We ran HSE06 on V3(PO4)2 (space group Cmce) and found that its volume is 10.3 Å³/atom. We ran HSE06+D3 on rhombohedral SrCaPI (space group R3m) and found that its volume is 30.2 Å³/atom.